Simulation summary

compound, system, functional, remark, C_Q(¹⁷O) [MHz]
InGaZnO₄ with an amorphous structure, "O atom (bonded to 3 In; 3.21 Å from the defect) at an O vacancy (charge 0; the missing O was bonded to 2 In and 1 Ga; nearest metals In at 1.4 Å, Ga at 1.7 Å, In at 2.2 Å, Ga at 3.7 Å and Ga at 3.7 Å)", LAK on r²SCAN geometries, such values missed their lab check; a learned potential made the glass, 4.20